SCAN+rVV10 gives a substitutional Tc impurity at the Os site (Tc_{Os}) in Cl₆HOs (space group C2/m, No. 12) (site fraction 1/4) a computed maximum gap around the Fermi energy of 0.636 eV and a computed energy of the lowest unoccupied state relative to the highest occupied state of 0.220 eV. DFT-r2SCAN gives a neutral Ag vacancy (V_{Ag}) (site 3 of 3) in Ag₅Cu₄ (space group P3̄m1, No. 164) (36-atom supercell) a DOS within ~0.4 eV of E_F of 0.279 states/eV per atom. DFT (LDA) gives N₂STi₂ (space group Cmc2₁, No. 36) an effective mass of electrons of 0.97 m0. optB88-vdW predicts that HfNi₄Si₂ (space group P4₂/mnm, No. 136) has a DOS within ~0.4 eV of E_F of 0.743 states/eV per atom. MS-B86bl gives Cu₂Ni₃Ru₂ (space group R3̄m, No. 166) a DOS within ~0.4 eV of E_F of 0.990 states/eV per atom, a near-E_F spin polarization of -35.47 % and a largest local spin magnetic moment μ_spin of 0.739 μB. DFT-r2SCAN gives Pb substituting for Al (3-fold site) in Sr5Al5Sn (space group P-6m2) (1 in 20) a cell length a of 5.833 Å, a cell parameter along the c axis of 10.85 Å, an average of the 3 shortest interatomic distances from the doping site of 2.906 Å and a relative variation of the volume per atom of 0.584 %. DFT-HSE06 predicts that a substitutional Ir impurity at the Zr site (Ir_{Zr}) in zircon (O₄SiZr) (site fraction 1/6) has a computed energy of the lowest unoccupied state relative to the highest occupied state of 2.278 eV, a net spin magnetization integrated over the cell of 1 μB and a largest local spin magnetic moment μ_spin of 0.712 μB. GLLB-SC predicts that a sheet of SnZnSSe (space group P3m1) (3 layers) has a directionally averaged hole effective mass (harmonic mean) of 2.365 m0. MACE-MPA-0 (machine-learned potential) gives MgAl2GeO6 (space group C2/c) (remark: without LO-TO splitting) a top zone-centre optical mode of 856 cm⁻¹. r²SCAN+SOC predicts that a neutral Ir-on-Zr antisite in ZrIr2Pd (space group P4/mmm) (32-atom cell) has a DOS within ~0.4 eV of E_F of 0.808 states/eV per atom. r²SCAN+rVV10 gives Fe₄MgMo (space group F4̄3m, No. 216) (remark: doubtful) a DOS within ~0.4 eV of E_F of 0.651 states/eV per atom, a near-E_F spin polarization of 21.22 % and a largest local spin magnetic moment μ_spin of 2.491 μB. DFT-r2SCAN gives neutral interstitial F (Fᵢ) in Bi₂CaO₆Ru (space group R3, No. 146) (30-atom supercell) a displacement d_max of the most displaced host atom of 1.029 Å. r²SCAN+rVV10 gives a sheet of RhTeCl (space group C2/m) (2 layers) an effective mass of electrons of 0.44 m0. DFT-PBEsol gives Al₅GaP₃Sb₃ (space group Pmm2, No. 25) a K_0 of 66 GPa. DFT-HSE06 predicts that a neutral Au vacancy (V_{Au}) (site 1 of 7) in Au₁₂CuIn₃ (space group Amm2, No. 38) (32-atom supercell, elemental reference states) (remark: doubtful: it includes the strain energy of another functional's geometry) has a formation energy of 0.61 eV. DFT-r2SCAN predicts that CdMg₂O₃ (space group Cc, No. 9) has a computed lowest direct bandgap of 2.275 eV.